crystal	space group	method	ρλ figure of merit along the worst transport axis [×10⁻¹⁶ Ω m²]
RuLa₂Ca₂	P4/mmm	DFT (r2SCAN)	31.9
Ga₁₂Rh₆La	R3̄m	DFT (r2SCAN)	31.5
Sr4InAl3	Pmm2	DFT (r2SCAN)	68.0
Hf₄C₂As	Cmcm	DFT (r2SCAN)	49.5